PBEsol predicts that the (101) face of MnAu4Ag intermetallic (#123) (12.5 Å slab) (remark: not the ground state) has a surface energy of 1.4 J/m2.
HSE06 predicts that a Ga2S2Te(010) slab (#9) (13.9 Å slab) has a surface energy of 0.5 J/m2.
r²SCAN+SOC predicts that the (10-11) face of MgPt3Ga3 intermetallic (#148) (11.0 Å slab) (remark: doubtful: it includes the strain energy of another functional's geometry) has a surface energy of 1.3 J/m2.
r²SCAN gives a CrB-type YSi(001) slab (#63) (5.7 Å slab) a surface energy of 1.3 J/m2.
r²SCAN+rVV10 gives the (010) face of magnesium niobium oxide (Mg2Nb2O7) (#12) (8.7 Å slab) a surface energy of 0.9 J/m2.
MACE-MPA-0 (machine-learned potential) predicts that the (001) surface of MgCu4P2 (P42/mnm) (7.4 Å film) has a surface energy of 0.8 J/m2.
r²SCAN+SOC predicts that the (100) face of magnesium mercury selenide (MgHg2Se3) (#44) (6.5 Å slab) (remark: doubtful: it includes the strain energy of another functional's geometry) has a surface energy of 0.3 J/m2.
r²SCAN gives the (0001) face of CaAu3Zn3 intermetallic (#176) (4.2 Å slab) a surface energy of 0.9 J/m2.